First-principles data

We ran r2SCAN on r2SCAN+rVV10 geometries on an M-phase (P21/c) HfO2 (111) film with 5 layers of metal ions and vacuum on both sides (3 HCl(ads) per side per cell, cell area 49 Å²) (remark: not checked against measurements) and found that its surface energy (mean of both faces, relative to the crystal and free HCl at 0 K) is 0.07 J m-2 and its total energy referenced to the bulk monoclinic (P21/c) crystal and isolated HCl molecules at T = 0 K is 19.6 meV per cation.